Computed values

formula & space group & case & functional & remark & overall reaction energy, normalised to the number of atoms removed [eV] \\
\hline
PdCl2(s) & Pnnm & etch reaction PdCl2(s) + NMe3(g) → PdCl2(NMe3)(g) & HSE06-D3(BJ)//r2SCAN+rVV10 & only r2SCAN+rVV10 has a lab check's verdict & 1.23 \\
HfF4(100) with one added HfF4 unit & - & reaction Hf* + 4 F* + 2 H2(g) → HfH2F2(g) + 2 HF(g) at the added Hf atom (originally bonded to 6 F), 1.52 nm² cell & RPBE//r2SCAN+rVV10 & r2SCAN+rVV10 missed its lab check on which materials etch & 4.04 \\